Crystal  Space group  System  Method  Remark  Result
orthorhombic TaRh2  Pnma  r2SCAN-relaxed structure, b < a < c  HSE  -  G/A (ballistic) across (001) 0.331 ×10¹⁵ S/m²; G/A (ballistic) across (100) 0.238 ×10¹⁵ S/m²; G/A (ballistic) across (010) 0.271 ×10¹⁵ S/m²; G/A (ballistic) across (110) 0.257 ×10¹⁵ S/m²; G/A (ballistic) across (101) 0.262 ×10¹⁵ S/m²; G/A (ballistic) across (011) 0.280 ×10¹⁵ S/m²
hexagonal Lu5Tl3  P63/mcm  r2SCAN-relaxed structure  GGA-PBEsol  -  G/A (ballistic) across (0001) 0.263 ×10¹⁵ S/m²; G/A (ballistic) across (10-10) 0.258 ×10¹⁵ S/m²; G/A (ballistic) across (11-20) 0.264 ×10¹⁵ S/m²; G/A (ballistic) across (10-11) 0.273 ×10¹⁵ S/m²
BaCuSb  P63/mmc  r2SCAN structure  r²SCAN  without dispersion, so weakly bound layers or chains may lie too far apart; its Fermi surface is small, so slight doping could change this greatly; it has a gap, or nearly one, in some functional, so may be no metal  G/A (ballistic) across (0001) 0.0131 ×10¹⁵ S/m²; G/A (ballistic) across (10-10) 0.0223 ×10¹⁵ S/m²; G/A (ballistic) across (11-20) 0.0223 ×10¹⁵ S/m²; G/A (ballistic) across (10-11) 0.0213 ×10¹⁵ S/m²
orthorhombic Ca3Au  Pnma  r2SCAN-relaxed structure, c < a < b  LAK  -  G/A (ballistic) across (111) 0.344 ×10¹⁵ S/m²
orthorhombic Sc3OsC4  Immm  r2SCAN-optimized geometry with lattice parameters a < b < c  r2SCAN + SOC  -  G/A (ballistic) across (111) 0.437 ×10¹⁵ S/m²
trigonal YAl2Ge2  P-3m1  r2SCAN-relaxed structure  HSE  -  G/A (ballistic) across (0001) 0.146 ×10¹⁵ S/m²; G/A (ballistic) across (10-10) 0.507 ×10¹⁵ S/m²; G/A (ballistic) across (11-20) 0.512 ×10¹⁵ S/m²; G/A (ballistic) across (10-11) 0.454 ×10¹⁵ S/m²
rhombohedral Pd3Tl2Se2  R-3m  r2SCAN-relaxed structure  GGA-PBEsol  -  G/A (ballistic) across (0001) 0.349 ×10¹⁵ S/m²; G/A (ballistic) across (10-10) 0.352 ×10¹⁵ S/m²; G/A (ballistic) across (11-20) 0.358 ×10¹⁵ S/m²; G/A (ballistic) across (10-11) 0.340 ×10¹⁵ S/m²
orthorhombic RhSb  Pnma  r2SCAN-relaxed structure, b < a < c  r²SCAN  -  G/A (ballistic) across (001) 0.355 ×10¹⁵ S/m²; G/A (ballistic) across (100) 0.325 ×10¹⁵ S/m²; G/A (ballistic) across (010) 0.369 ×10¹⁵ S/m²; G/A (ballistic) across (110) 0.369 ×10¹⁵ S/m²; G/A (ballistic) across (101) 0.359 ×10¹⁵ S/m²; G/A (ballistic) across (011) 0.376 ×10¹⁵ S/m²
L12 ScRh3  -  -  TASK  not checked against measurements  G/A (ballistic) across (001) 0.970 ×10¹⁵ S/m²; G/A (ballistic) across (110) 0.933 ×10¹⁵ S/m²; G/A (ballistic) across (111) 0.929 ×10¹⁵ S/m²; average Sharvin conductance per unit area over all plane orientations 0.946 ×10¹⁵ S/m²
tetragonal Pd5InAs  P4/mmm  r2SCAN-relaxed structure  LAK  -  G/A (ballistic) across (001) 0.271 ×10¹⁵ S/m²; G/A (ballistic) across (100) 0.218 ×10¹⁵ S/m²; G/A (ballistic) across (110) 0.230 ×10¹⁵ S/m²; G/A (ballistic) across (101) 0.236 ×10¹⁵ S/m²; G/A (ballistic) across (111) 0.232 ×10¹⁵ S/m²
Mg3Ru2  P4132  r2SCAN structure  LAK  -  G/A (ballistic) across (001) 0.220 ×10¹⁵ S/m²; G/A (ballistic) across (110) 0.231 ×10¹⁵ S/m²; G/A (ballistic) across (111) 0.244 ×10¹⁵ S/m²
orthorhombic Lu5Au2Te2  Cmce  r2SCAN-relaxed structure, b < c < a  HSE  without dispersion, so weakly bound layers or chains may lie too far apart  G/A (ballistic) across (001) 0.245 ×10¹⁵ S/m²; G/A (ballistic) across (100) 0.101 ×10¹⁵ S/m²; G/A (ballistic) across (010) 0.216 ×10¹⁵ S/m²; G/A (ballistic) across (110) 0.199 ×10¹⁵ S/m²; G/A (ballistic) across (101) 0.224 ×10¹⁵ S/m²; G/A (ballistic) across (011) 0.221 ×10¹⁵ S/m²
orthorhombic LuNiGe  Pnma  r2SCAN-relaxed structure, b < a < c  r2SCAN + SOC  -  G/A (ballistic) across (111) 0.522 ×10¹⁵ S/m²
bcc Hg  -  r2SCAN-relaxed structure  GGA-PBEsol  the lattice has imaginary phonons at 295 K in one or more functionals  G/A (ballistic) across (001) 0.334 ×10¹⁵ S/m²; G/A (ballistic) across (110) 0.358 ×10¹⁵ S/m²; G/A (ballistic) across (111) 0.362 ×10¹⁵ S/m²
orthorhombic LuNiGe3  Cmmm  r2SCAN-relaxed structure, c < a < b  r2SCAN + SOC  -  G/A (ballistic) across (001) 0.429 ×10¹⁵ S/m²; G/A (ballistic) across (100) 0.455 ×10¹⁵ S/m²; G/A (ballistic) across (010) 0.200 ×10¹⁵ S/m²; G/A (ballistic) across (110) 0.448 ×10¹⁵ S/m²; G/A (ballistic) across (101) 0.409 ×10¹⁵ S/m²; G/A (ballistic) across (011) 0.423 ×10¹⁵ S/m²
orthorhombic LuPtGe  Pnma  r2SCAN-relaxed structure, b < a < c  r²SCAN  -  G/A (ballistic) across (001) 0.327 ×10¹⁵ S/m²; G/A (ballistic) across (100) 0.391 ×10¹⁵ S/m²; G/A (ballistic) across (010) 0.559 ×10¹⁵ S/m²; G/A (ballistic) across (110) 0.509 ×10¹⁵ S/m²; G/A (ballistic) across (101) 0.367 ×10¹⁵ S/m²; G/A (ballistic) across (011) 0.515 ×10¹⁵ S/m²
hexagonal YMgPd  P-62m  r2SCAN-relaxed structure  HSE  -  G/A (ballistic) across (0001) 0.587 ×10¹⁵ S/m²; G/A (ballistic) across (10-10) 0.330 ×10¹⁵ S/m²; G/A (ballistic) across (11-20) 0.330 ×10¹⁵ S/m²; G/A (ballistic) across (10-11) 0.552 ×10¹⁵ S/m²
tetragonal Ta3Be2  P4/mbm  r2SCAN-relaxed structure  r²SCAN  -  G/A (ballistic) across (001) 0.947 ×10¹⁵ S/m²; G/A (ballistic) across (100) 0.701 ×10¹⁵ S/m²; G/A (ballistic) across (110) 0.664 ×10¹⁵ S/m²; G/A (ballistic) across (101) 0.915 ×10¹⁵ S/m²; G/A (ballistic) across (111) 0.881 ×10¹⁵ S/m²
Zr5CuSb3  P63/mcm  r2SCAN structure  r²SCAN  -  G/A (ballistic) across (0001) 0.469 ×10¹⁵ S/m²; G/A (ballistic) across (10-10) 0.210 ×10¹⁵ S/m²; G/A (ballistic) across (11-20) 0.214 ×10¹⁵ S/m²; G/A (ballistic) across (10-11) 0.400 ×10¹⁵ S/m²
C49 HfSi2  -  -  HSE  not checked against measurements  G/A (ballistic) across (001) 0.409 ×10¹⁵ S/m²; G/A (ballistic) across (100) 0.358 ×10¹⁵ S/m²; G/A (ballistic) across (010) 0.217 ×10¹⁵ S/m²; G/A (ballistic) across (110) 0.353 ×10¹⁵ S/m²; G/A (ballistic) across (101) 0.379 ×10¹⁵ S/m²; G/A (ballistic) across (011) 0.402 ×10¹⁵ S/m²
MnP-type NiSi  -  -  RPBE  not checked against measurements  G/A (ballistic) across (001) 0.500 ×10¹⁵ S/m²; G/A (ballistic) across (100) 0.644 ×10¹⁵ S/m²; G/A (ballistic) across (010) 0.566 ×10¹⁵ S/m²; G/A (ballistic) across (110) 0.609 ×10¹⁵ S/m²; G/A (ballistic) across (101) 0.625 ×10¹⁵ S/m²; G/A (ballistic) across (011) 0.563 ×10¹⁵ S/m²
hexagonal Al5W  P6322  -  GGA-PBEsol  not checked against measurements  G/A (ballistic) across (0001) 0.276 ×10¹⁵ S/m²; G/A (ballistic) across (10-10) 0.320 ×10¹⁵ S/m²; G/A (ballistic) across (11-20) 0.326 ×10¹⁵ S/m²; G/A (ballistic) across (10-11) 0.307 ×10¹⁵ S/m²; average Sharvin conductance per unit area over all plane orientations 0.304 ×10¹⁵ S/m²
Li2CdSn  Fm-3m  r2SCAN structure  GGA-PBEsol  the lattice has imaginary phonons at 295 K in one or more functionals  G/A (ballistic) across (001) 0.586 ×10¹⁵ S/m²; G/A (ballistic) across (110) 0.650 ×10¹⁵ S/m²; G/A (ballistic) across (111) 0.665 ×10¹⁵ S/m²
tetragonal Hf2Al  I4/mcm  r2SCAN-relaxed structure  r2SCAN + SOC  -  G/A (ballistic) across (001) 0.681 ×10¹⁵ S/m²; G/A (ballistic) across (100) 0.439 ×10¹⁵ S/m²; G/A (ballistic) across (110) 0.434 ×10¹⁵ S/m²; G/A (ballistic) across (101) 0.630 ×10¹⁵ S/m²; G/A (ballistic) across (111) 0.590 ×10¹⁵ S/m²